Formula; System; Theory; Remark; ¹⁷O quadrupole coupling constant (C_Q) [MHz]
a-InGaZnO4 (cooling rate 3 K/ps); "O atom (bonded to 1 In and 2 Ga; 2.71 Å from the defect) at interstitial H (charge -1; as H on metal; nearest metals Zn at 1.5 Å, Ga at 2.5 Å, Ga at 2.7 Å, In at 2.9 Å and Ga at 3.0 Å)"; LAK on r2SCAN geometries; "such values missed their lab check; a learned potential made the glass; usually not the lowest form at this charge; includes a lasting rearrangement of the glass"; 5.40